Within LAK on r2SCAN geometries, an O atom (bonded to 1 In and 2 Ga; 3.42 Å from the defect) at an O vacancy (charge 0; the missing O was bonded to 1 In, 1 Ga and 2 Zn; nearest metals Ga at 1.5 Å, Zn at 1.8 Å, In at 2.3 Å, Zn at 2.6 Å and Ga at 3.4 Å) in a-InGaZnO4 cooled at a rate of 270 × 10¹² K/s (remark: such values missed their lab check; a learned potential made the glass; the structure isn't a minimum in HSE06; includes a lasting rearrangement of the glass) is found to have a C_Q(¹⁷O) of 4.68 MHz.